Calculated properties

At the Boltzmann equation in r2SCAN+D4 level, 2H-MoS2 [P63/mmc] (temperature: 300) shows an average lattice thermal conductivity at 300 K (r2SCAN+rVV10) of 68.4 W m⁻¹ K⁻¹, a lattice thermal conductivity along the least conductive direction at 300 K (BTE, r2SCAN) of 3.77 W m⁻¹ K⁻¹, a max-to-min anisotropy ratio of the phonon thermal conductivity at 300 K from r²SCAN BTE calculations of 26.72, a ⟨Γ/ω⟩ (phonon BTE, r2SCAN, 300 K) of 0.19 % and an off-diagonal share of the lattice thermal conductivity at 300 K from r2SCAN Boltzmann transport of 0.04 %. Experimentally, MoS2 (P63/mmc) has a thermal conductivity of 50 W/(m K) (multilayer, approximate).
According to Boltzmann equation in r2SCAN+rVV10, GeSi5 [I-4m2] (temperature: 300) has an average lattice thermal conductivity at 300 K (r2SCAN+rVV10) of 66.7 W m⁻¹ K⁻¹, a lattice thermal conductivity along the least conductive direction at 300 K (BTE, r2SCAN) of 50.58 W m⁻¹ K⁻¹, a max-to-min anisotropy ratio of the phonon thermal conductivity at 300 K from r²SCAN BTE calculations of 1.48, a ⟨Γ/ω⟩ (phonon BTE, r2SCAN, 300 K) of 0.30 % and an off-diagonal share of the lattice thermal conductivity at 300 K from r2SCAN Boltzmann transport of 0.00 %.
According to Boltzmann equation in r2SCAN+rVV10, LiY3MgAs4 [R3m] (temperature: 300) has an average lattice thermal conductivity at 300 K (r2SCAN+rVV10) of 11.1 W m⁻¹ K⁻¹, a lattice thermal conductivity along the least conductive direction at 300 K (BTE, r2SCAN) of 8.87 W m⁻¹ K⁻¹, a max-to-min anisotropy ratio of the phonon thermal conductivity at 300 K from r²SCAN BTE calculations of 1.37, a ⟨Γ/ω⟩ (phonon BTE, r2SCAN, 300 K) of 0.63 % and an off-diagonal share of the lattice thermal conductivity at 300 K from r2SCAN Boltzmann transport of 0.99 %.
According to Boltzmann equation in r2SCAN+rVV10, zinc-blende ZnS [F-43m] (temperature: 300) has an average lattice thermal conductivity at 300 K (r2SCAN+rVV10) of 38.3 W m⁻¹ K⁻¹, a lattice thermal conductivity along the least conductive direction at 300 K (BTE, r2SCAN) of 38.32 W m⁻¹ K⁻¹, a max-to-min anisotropy ratio of the phonon thermal conductivity at 300 K from r²SCAN BTE calculations of 1.00, a ⟨Γ/ω⟩ (phonon BTE, r2SCAN, 300 K) of 1.53 % and an off-diagonal share of the lattice thermal conductivity at 300 K from r2SCAN Boltzmann transport of 1.14 %. In experiments on it, the thermal conductivity is 27 W/(m K) (cubic, single crystal, undoped).
At the Boltzmann equation in r2SCAN+rVV10 level, PtSiS [Pca21] (temperature: 300) shows an average lattice thermal conductivity at 300 K (r2SCAN+rVV10) of 37.9 W m⁻¹ K⁻¹, a lattice thermal conductivity along the least conductive direction at 300 K (BTE, r2SCAN) of 29.28 W m⁻¹ K⁻¹, a max-to-min anisotropy ratio of the phonon thermal conductivity at 300 K from r²SCAN BTE calculations of 1.51, a ⟨Γ/ω⟩ (phonon BTE, r2SCAN, 300 K) of 0.20 % and an off-diagonal share of the lattice thermal conductivity at 300 K from r2SCAN Boltzmann transport of 0.00 %.
According to Boltzmann equation in r2SCAN+rVV10, Cd8SbAsP2I4 [P1] (temperature: 300) has an average lattice thermal conductivity at 300 K (r2SCAN+rVV10) of 0.40 W m⁻¹ K⁻¹, a lattice thermal conductivity along the least conductive direction at 300 K (BTE, r2SCAN) of 0.34 W m⁻¹ K⁻¹, a max-to-min anisotropy ratio of the phonon thermal conductivity at 300 K from r²SCAN BTE calculations of 1.31, a ⟨Γ/ω⟩ (phonon BTE, r2SCAN, 300 K) of 7.90 % and an off-diagonal share of the lattice thermal conductivity at 300 K from r2SCAN Boltzmann transport of 35.00 %.
At the Boltzmann equation in r2SCAN+rVV10 level, Cs2NaInSb2 [Ibam] (temperature: 300) shows an average lattice thermal conductivity at 300 K (r2SCAN+rVV10) of 1.2 W m⁻¹ K⁻¹, a lattice thermal conductivity along the least conductive direction at 300 K (BTE, r2SCAN) of 0.61 W m⁻¹ K⁻¹, a max-to-min anisotropy ratio of the phonon thermal conductivity at 300 K from r²SCAN BTE calculations of 2.78, a ⟨Γ/ω⟩ (phonon BTE, r2SCAN, 300 K) of 1.95 % and an off-diagonal share of the lattice thermal conductivity at 300 K from r2SCAN Boltzmann transport of 5.42 %.
According to Boltzmann equation in r2SCAN+rVV10, SnZn2Cs4GeTe8 [Cc] (temperature: 300) has an average lattice thermal conductivity at 300 K (r2SCAN+rVV10) of 0.27 W m⁻¹ K⁻¹, a lattice thermal conductivity along the least conductive direction at 300 K (BTE, r2SCAN) of 0.18 W m⁻¹ K⁻¹, a max-to-min anisotropy ratio of the phonon thermal conductivity at 300 K from r²SCAN BTE calculations of 1.73, a ⟨Γ/ω⟩ (phonon BTE, r2SCAN, 300 K) of 5.70 % and an off-diagonal share of the lattice thermal conductivity at 300 K from r2SCAN Boltzmann transport of 49.48 %.
According to Boltzmann equation in r2SCAN+rVV10, Cs2Ag2Cu2TaVTe8 [P21] (temperature: 300) has an average lattice thermal conductivity at 300 K (r2SCAN+rVV10) of 0.37 W m⁻¹ K⁻¹, a lattice thermal conductivity along the least conductive direction at 300 K (BTE, r2SCAN) of 0.23 W m⁻¹ K⁻¹, a max-to-min anisotropy ratio of the phonon thermal conductivity at 300 K from r²SCAN BTE calculations of 1.93, a ⟨Γ/ω⟩ (phonon BTE, r2SCAN, 300 K) of 2.86 % and an off-diagonal share of the lattice thermal conductivity at 300 K from r2SCAN Boltzmann transport of 22.73 %.
At the Boltzmann equation in r2SCAN+rVV10 level, SnHfO3 [R-3] (temperature: 300) shows an average lattice thermal conductivity at 300 K (r2SCAN+rVV10) of 10.0 W m⁻¹ K⁻¹, a ⟨Γ/ω⟩ (phonon BTE, r2SCAN, 300 K) of 1.80 % and an off-diagonal share of the lattice thermal conductivity at 300 K from r2SCAN Boltzmann transport of 2.00 %.
At the Boltzmann equation in r2SCAN+rVV10 level, BeZn2Se3 [Imm2] (temperature: 300) shows an average lattice thermal conductivity at 300 K (r2SCAN+rVV10) of 17.1 W m⁻¹ K⁻¹, a lattice thermal conductivity along the least conductive direction at 300 K (BTE, r2SCAN) of 15.97 W m⁻¹ K⁻¹, a max-to-min anisotropy ratio of the phonon thermal conductivity at 300 K from r²SCAN BTE calculations of 1.17, a ⟨Γ/ω⟩ (phonon BTE, r2SCAN, 300 K) of 0.67 % and an off-diagonal share of the lattice thermal conductivity at 300 K from r2SCAN Boltzmann transport of 0.48 %.
According to Boltzmann equation in r2SCAN+rVV10, CuGaGe2P4 [I-4] (temperature: 300) has an average lattice thermal conductivity at 300 K (r2SCAN+rVV10) of 53.6 W m⁻¹ K⁻¹, a lattice thermal conductivity along the least conductive direction at 300 K (BTE, r2SCAN) of 51.08 W m⁻¹ K⁻¹, a max-to-min anisotropy ratio of the phonon thermal conductivity at 300 K from r²SCAN BTE calculations of 1.07, a ⟨Γ/ω⟩ (phonon BTE, r2SCAN, 300 K) of 0.55 % and an off-diagonal share of the lattice thermal conductivity at 300 K from r2SCAN Boltzmann transport of 0.24 %.
At the Boltzmann equation in r2SCAN+rVV10 level, Mg2GeP2Se [I-4m2] (temperature: 300) shows an average lattice thermal conductivity at 300 K (r2SCAN+rVV10) of 14.6 W m⁻¹ K⁻¹, a lattice thermal conductivity along the least conductive direction at 300 K (BTE, r2SCAN) of 6.81 W m⁻¹ K⁻¹, a max-to-min anisotropy ratio of the phonon thermal conductivity at 300 K from r²SCAN BTE calculations of 2.72, a ⟨Γ/ω⟩ (phonon BTE, r2SCAN, 300 K) of 0.91 % and an off-diagonal share of the lattice thermal conductivity at 300 K from r2SCAN Boltzmann transport of 0.64 %.
According to Boltzmann equation in r2SCAN+rVV10, SnNi2Sc2Te [P-4m2] (temperature: 300) has an average lattice thermal conductivity at 300 K (r2SCAN+rVV10) of 11.5 W m⁻¹ K⁻¹, a lattice thermal conductivity along the least conductive direction at 300 K (BTE, r2SCAN) of 11.45 W m⁻¹ K⁻¹, a max-to-min anisotropy ratio of the phonon thermal conductivity at 300 K from r²SCAN BTE calculations of 1.02, a ⟨Γ/ω⟩ (phonon BTE, r2SCAN, 300 K) of 0.53 % and an off-diagonal share of the lattice thermal conductivity at 300 K from r2SCAN Boltzmann transport of 0.74 %.
According to Boltzmann equation in r2SCAN+rVV10, Be4Al3Si5C7N3 [R3m] (temperature: 300) has an average lattice thermal conductivity at 300 K (r2SCAN+rVV10) of 93.7 W m⁻¹ K⁻¹, a lattice thermal conductivity along the least conductive direction at 300 K (BTE, r2SCAN) of 63.44 W m⁻¹ K⁻¹, a max-to-min anisotropy ratio of the phonon thermal conductivity at 300 K from r²SCAN BTE calculations of 1.72, a ⟨Γ/ω⟩ (phonon BTE, r2SCAN, 300 K) of 0.37 % and an off-diagonal share of the lattice thermal conductivity at 300 K from r2SCAN Boltzmann transport of 0.46 %.
According to Boltzmann equation in r2SCAN+rVV10, LiBaN [Pca21] (temperature: 300) has an average lattice thermal conductivity at 300 K (r2SCAN+rVV10) of 2.72 W m⁻¹ K⁻¹, a lattice thermal conductivity along the least conductive direction at 300 K (BTE, r2SCAN) of 1.27 W m⁻¹ K⁻¹, a max-to-min anisotropy ratio of the phonon thermal conductivity at 300 K from r²SCAN BTE calculations of 4.25, a ⟨Γ/ω⟩ (phonon BTE, r2SCAN, 300 K) of 5.30 % and an off-diagonal share of the lattice thermal conductivity at 300 K from r2SCAN Boltzmann transport of 16.00 %.
According to Boltzmann equation in r2SCAN+rVV10, Be3SiAs2Te2 [P-4m2] (temperature: 300) has an average lattice thermal conductivity at 300 K (r2SCAN+rVV10) of 67.0 W m⁻¹ K⁻¹, a lattice thermal conductivity along the least conductive direction at 300 K (BTE, r2SCAN) of 42.93 W m⁻¹ K⁻¹, a max-to-min anisotropy ratio of the phonon thermal conductivity at 300 K from r²SCAN BTE calculations of 1.84, a ⟨Γ/ω⟩ (phonon BTE, r2SCAN, 300 K) of 0.21 % and an off-diagonal share of the lattice thermal conductivity at 300 K from r2SCAN Boltzmann transport of 0.07 %.
According to Boltzmann equation in r2SCAN+rVV10, HfTe2O6 [P21/c] (temperature: 300) has an average lattice thermal conductivity at 300 K (r2SCAN+rVV10) of 1.5 W m⁻¹ K⁻¹, a lattice thermal conductivity along the least conductive direction at 300 K (BTE, r2SCAN) of 1.13 W m⁻¹ K⁻¹, a max-to-min anisotropy ratio of the phonon thermal conductivity at 300 K from r²SCAN BTE calculations of 1.57, a ⟨Γ/ω⟩ (phonon BTE, r2SCAN, 300 K) of 3.60 % and an off-diagonal share of the lattice thermal conductivity at 300 K from r2SCAN Boltzmann transport of 19.00 %.
According to Boltzmann equation in r2SCAN+rVV10, GaNaTe2 [I4/mcm] (temperature: 300) has an average lattice thermal conductivity at 300 K (r2SCAN+rVV10) of 1.07 W m⁻¹ K⁻¹, a lattice thermal conductivity along the least conductive direction at 300 K (BTE, r2SCAN) of 0.56 W m⁻¹ K⁻¹, a max-to-min anisotropy ratio of the phonon thermal conductivity at 300 K from r²SCAN BTE calculations of 3.74, a ⟨Γ/ω⟩ (phonon BTE, r2SCAN, 300 K) of 5.57 % and an off-diagonal share of the lattice thermal conductivity at 300 K from r2SCAN Boltzmann transport of 10.38 %.
At the Boltzmann equation in r2SCAN+rVV10 level, SnPtS4 [P2/m] (temperature: 300) shows an average lattice thermal conductivity at 300 K (r2SCAN+rVV10) of 26.2 W m⁻¹ K⁻¹, a lattice thermal conductivity along the least conductive direction at 300 K (BTE, r2SCAN) of 2.06 W m⁻¹ K⁻¹, a max-to-min anisotropy ratio of the phonon thermal conductivity at 300 K from r²SCAN BTE calculations of 19.91, a ⟨Γ/ω⟩ (phonon BTE, r2SCAN, 300 K) of 0.70 % and an off-diagonal share of the lattice thermal conductivity at 300 K from r2SCAN Boltzmann transport of 0.00 %.
According to Boltzmann equation in r2SCAN+rVV10, SnMgTl2Te4 [I-42m] (temperature: 300) has an average lattice thermal conductivity at 300 K (r2SCAN+rVV10) of 0.37 W m⁻¹ K⁻¹, a lattice thermal conductivity along the least conductive direction at 300 K (BTE, r2SCAN) of 0.28 W m⁻¹ K⁻¹, a max-to-min anisotropy ratio of the phonon thermal conductivity at 300 K from r²SCAN BTE calculations of 2.05, a ⟨Γ/ω⟩ (phonon BTE, r2SCAN, 300 K) of 6.91 % and an off-diagonal share of the lattice thermal conductivity at 300 K from r2SCAN Boltzmann transport of 18.97 %.
At the Boltzmann equation in r2SCAN+rVV10 level, AlInP2 [I-42d] (temperature: 300) shows an average lattice thermal conductivity at 300 K (r2SCAN+rVV10) of 28.6 W m⁻¹ K⁻¹, a lattice thermal conductivity along the least conductive direction at 300 K (BTE, r2SCAN) of 27.99 W m⁻¹ K⁻¹, a max-to-min anisotropy ratio of the phonon thermal conductivity at 300 K from r²SCAN BTE calculations of 1.03, a ⟨Γ/ω⟩ (phonon BTE, r2SCAN, 300 K) of 0.58 % and an off-diagonal share of the lattice thermal conductivity at 300 K from r2SCAN Boltzmann transport of 0.52 %.
According to Boltzmann equation in r2SCAN+rVV10, GaInN2 [Pmc21] (temperature: 300) has an average lattice thermal conductivity at 300 K (r2SCAN+rVV10) of 73.5 W m⁻¹ K⁻¹, a lattice thermal conductivity along the least conductive direction at 300 K (BTE, r2SCAN) of 62.52 W m⁻¹ K⁻¹, a max-to-min anisotropy ratio of the phonon thermal conductivity at 300 K from r²SCAN BTE calculations of 1.42, a ⟨Γ/ω⟩ (phonon BTE, r2SCAN, 300 K) of 0.27 % and an off-diagonal share of the lattice thermal conductivity at 300 K from r2SCAN Boltzmann transport of 0.08 %.
At the Boltzmann equation in r2SCAN+rVV10 level, BaGeAs2 [I-42d] (temperature: 300) shows an average lattice thermal conductivity at 300 K (r2SCAN+rVV10) of 0.81 W m⁻¹ K⁻¹, a lattice thermal conductivity along the least conductive direction at 300 K (BTE, r2SCAN) of 0.56 W m⁻¹ K⁻¹, a max-to-min anisotropy ratio of the phonon thermal conductivity at 300 K from r²SCAN BTE calculations of 1.66, a ⟨Γ/ω⟩ (phonon BTE, r2SCAN, 300 K) of 3.88 % and an off-diagonal share of the lattice thermal conductivity at 300 K from r2SCAN Boltzmann transport of 16.30 %.